According to r2SCAN, the (010) surface of Sr2PtSn2 in C2/m (ending in Sr2PtSn2 over Sr2PtSn2) has an outward shift δz of outer Pt atoms with respect to mid-slab of -0.28 Å.
At the r²SCAN with HSE06 band edges level, a Na atom occupying a Ca lattice site in monoclinic Li4Ca2MgSi2N6 in C2/m (in the growth that favours it most) (remark: further charges may be stable) shows a formation energy with the Fermi level at midgap of 0.17 eV.
According to r²SCAN+rVV10, the (10-14) surface of MgZnTe2 in R3m (ending in half a plane of MgZn over Te, from the bulk band edges) has an ionisation energy of 6.10 eV.
According to r²SCAN with HSE06 band edges, interstitial H in ZnPdF6 in R-3 (in the growth that favours it most) has an energy of formation for net charge +1 with the electron chemical potential at the VBM of -1.49 eV, an energy of formation for net charge 0 with the electron chemical potential at the VBM of 1.13 eV and an energy of formation for net charge -1 with the electron chemical potential at the VBM of 4.26 eV.
At the r²SCAN+U level, a (110)-oriented monoclinic Ni2Te3O8 surface in C2/c (O-terminated, with Ni beneath) shows a surface energy per unit area of 0.44 J/m^2.
At the PBE0 level, a Ca atom occupying a Hf lattice site complexed with a La atom occupying a Hf lattice site in m-HfO2 (remark: the host may rearrange around Ca_Hf–La_Hf(0); the host may rearrange around Ca_Hf–La_Hf(-1)) shows an acceptor ionization energy (0/−) of 1.17 eV.
At the r²SCAN with HSE06 band edges level, a Sb atom occupying a Sn lattice site in tetragonal BeZnSn2As4 in I-4 (site 2d at 0 0.5 0.75) shows a photoluminescence linewidth at 300 K for recombination of a valence-band hole with the defect in charge state 0 of 0.21 eV.
According to r2SCAN, orthorhombic CrSnO4 in Cmmm has an E_f of -1.94 eV atom⁻¹.
At the HSE06 level, a (101)-oriented triclinic CaNiP2O7 surface in P-1 (terminated by 2 O, with Ni beneath, from the bulk band edges) shows an ionisation energy of 8.78 eV.
At the r2SCAN level, an Y atom occupying a Ti lattice site in anatase TiO2 (remark: the host may rearrange around Y_Ti(+1)) shows a (+/0) thermodynamic transition level above the valence band edge of 0.18 eV.
At the r2SCAN level, the (11-20) surface of CuPt-ordered Ga2AsP in R3m (ending in Ga2AsP over Ga2AsP) shows a surface energy per unit area of 0.79 J/m^2.
At the r²SCAN+U level, a (10-12)-oriented trigonal ZnMnSnF6 surface in P-31c (terminated by 2 F, with F beneath, from the bulk band edges) shows an electron affinity of 2.90 eV.
According to r2SCAN, the (10-11) surface of C14 HfAl2 in P63/mmc (ending in half a plane of Hf over HfAl) has a work function Φ of 3.82 eV.
According to r2SCAN, the (110) surface of Sr3MoN4 in C2/c (ending in half a plane of N over N, from the bulk band edges) has an ionisation energy of 4.55 eV.
According to r²SCAN with HSE06 band edges, S on O's site in BaO2 in C2/c (remark: further charges may be stable) has a (+/0) thermodynamic transition level above the valence band edge of 1.43 eV and a donor ionization energy (+/0) of 3.56 eV.
At the r2SCAN level, a (110)-oriented orthorhombic LaPd surface in Cmcm (Pd-terminated, with La beneath) shows a work function Φ of 3.58 eV.
According to r²SCAN with HSE06 band edges, a Pr atom occupying a Cu lattice site in nowackiite (Cu6Zn3As4S12) (site 9b at 0.05 0.17 0.68) (remark: further charges may be stable; 4f levels left out) has a (2+/0) thermodynamic transition level above the valence band edge of 0.31 eV and a (2+/0) thermodynamic transition level below the conduction band edge of 1.32 eV.
According to r²SCAN+rVV10 with HSE06 band edges, a H interstitial in tetragonal Ga2SbAs in I-42d (in the growth that favours it most) has an energy of formation for net charge +1 with the electron chemical potential at the VBM of 1.59 eV, an energy of formation for net charge 0 with the electron chemical potential at the VBM of 2.48 eV and an energy of formation for net charge -1 with the electron chemical potential at the VBM of 2.58 eV.
According to HSE06, a (110)-oriented β-HfMo2O8 surface in C2/c (O-terminated, with a half layer of Mo, O, O, 2 O and MoO beneath, from the bulk band edges) has an electron affinity of 6.35 eV.
At the r2SCAN level, a (110)-oriented triclinic Tb2CuGe4O12 surface in P-1 (O-terminated, with GeO, O and O beneath) (remark: 4f levels left out) shows an occupied surface-state level above the bulk VBM of 0.22 eV and a mean in-plane tensile surface stress of 0.2 N/m.
At the r2SCAN level, the (010) surface of Cr2C in Pnnm (ending in Cr over C) shows a work function Φ of 3.72 eV.
According to r²SCAN+rVV10 with HSE06 band edges, a vacant H site in monoclinic C14H14Cl2N4Zn in P21 (site 2a at 0.35 0.9 0.86, in equilibrium with the phases into which the crystal would decompose) (remark: further charges may be stable) has an energy of formation for net charge +1 with the electron chemical potential at the VBM of 0.27 eV, an energy of formation for net charge 0 with the electron chemical potential at the VBM of 2.70 eV and an energy of formation for net charge -1 with the electron chemical potential at the VBM of 5.86 eV.
At the HSE06 level, a Pt atom occupying a Si lattice site in α-quartz SiO2 shows a ZPL position for electron capture by a center of charge 0 of 4.38 eV, a lattice reorganization energy λ (e⁻ capture, initial q = 0) of 1.13 eV, a mean phonon energy E_ph for capture of an electron by the 0 charge state of 90 meV, a Huang–Rhys factor S (lower bound, electron capture, q = 0) of 12.5, a configuration-coordinate crossing-point barrier for electron capture by the 0 charge state of 2.35 eV and a luminescence peak if a centre of charge 0 captures an electron radiatively of 3.26 eV.
At the r2SCAN level, a (0001)-oriented trigonal BaTiRuO6 surface in P312 (terminated by a half layer of Ba, with 3 O beneath) shows a mean in-plane tensile surface stress of -0.4 N/m.
At the r2SCAN level, a (201)-oriented monoclinic Ca6Cu2Sn7 surface in C2/m (Ca-terminated, with Ca and Ca beneath) shows a work function Φ of 2.75 eV.
At the r²SCAN+U level, the (100) surface of Bi4CoAl7O18 in P2 (ending in Bi over AlO2, from the bulk band edges) shows an ionisation energy of 5.14 eV.
At the r2SCAN level, the (110) surface of L12 Mn3Ir in Pm-3m (ending in half a plane of MnIr over 2 Mn) shows an outward shift δz of outer Mn atoms with respect to mid-slab of -0.06 Å and an outward shift δz of outer Ir atoms with respect to mid-slab of -0.25 Å.
According to r²SCAN with HSE06 band edges, a vacant Zn site in trigonal MgZn2N2 in P-3m1 (in equilibrium with the phases into which the crystal would decompose) has a formation energy with the Fermi level at midgap of 1.42 eV.
According to r2SCAN, a configurationally random alloy of MgGe0.875Si0.125N2 in Pna21 has a volume of 11.6 A^3/atom.
According to r²SCAN with HSE06 band edges, a N atom occupying a S lattice site in cubic BiRhS in P213 (in the growth that favours it most) has a formation energy with the Fermi level at midgap of 3.58 eV.
According to r²SCAN with HSE06 band edges, a Gd atom occupying a Ca lattice site in monoclinic CaTa2O(P4O13)(P2O7) in C2/m (remark: further charges may be stable; 4f levels left out) has a (+/0) thermodynamic transition level above the valence band edge of 3.83 eV and a donor ionization energy (+/0) of 0.99 eV.
According to r²SCAN+rVV10, C5H4N2O7U in P21/c has a ΔE_hull of 148 meV per atom, a cohesive energy per atom of 5.53 eV atom⁻¹, a D_calc of 3.67 g/cm³ and an energy of formation including the spin-orbit interaction of -1.147 eV atom⁻¹.